DFT results

Formula & Case & Functional & Remark & Bader charge of Cl (ground state) [e] & Bader charge of Cl (with the core hole, counting its charge) [e] & Adsorbate's gain of Bader electrons with the core hole (which overstates the charge transfer) \\
\hline
hydroxyl-covered (0001) face of alpha-Al$_{2}$O$_{3}$ bearing 15.3 bridged OH groups per square nanometre & Cl atom (no bond to the surface; accepting 3 H bonds from O) of reacted HCl (split into Cl (with no bond to the surface) and H (on O)), coverage 0.73 × 10¹⁴ cm⁻² & r²SCAN on r²SCAN+rVV10 geometries & other products may be lower & -0.75 & 0.06 & 0.19 \\